Calculated properties

| compound | space group | theory | remark | E_form [eV atom⁻¹] |
|---|---|---|---|---|
| Zr4Fe2Pt2SbAs3 | C2 | r²SCAN | - | -0.85 |
| monoclinic Hg8S6TeSe | Pm | r²SCAN+D3(BJ) | doubtful: it includes the strain energy of another functional's geometry | -0.21 |
| tetragonal MgIn2Po4 | I-42m | LDA | doubtful: it includes the strain energy of another functional's geometry | -0.28 |
| CsMo3S3 | P63/m | SCAN+rVV10 | doubtful: it includes the strain energy of another functional's geometry | -0.97 |
| PtAu4Ag | Cmc21 | rMS-RPBEl | doubtful: it includes the strain energy of another functional's geometry | 0.01 |
| YAgAl | P-6m2 | HSE | doubtful: it includes the strain energy of another functional's geometry | -0.48 |
| orthorhombic BaCu2Si | Pmmn | MACE-MPA-0 (machine-learned potential) | - | -0.26 |
| hexagonal BaSrAg8Zn2 | P-6m2 | r²SCAN | - | -0.18 |